DFT results

Within r²SCAN, the iron indium aluminum hydride Fe6InAlH2 (Fm-3m) is found to have a magnetic moment per atom of 1.51 μ_B/atom.